First-principles data

fluorinated β-Ga2O3(010) with 11.6×10¹⁴ F/cm², reaction Ga(NMe2)2* + F* → Ga vacancy + GaF(NMe2)2(g) at a top Ga atom (originally bonded to 3 F and 2 O), 1.37 nm² surface cell
functional: ωB97M-V//r2SCAN+rVV10
remark: not checked against measurements; a state may be metastable; the surface is metastable, as it has a lower form
E_des(etch product): 5.75 eV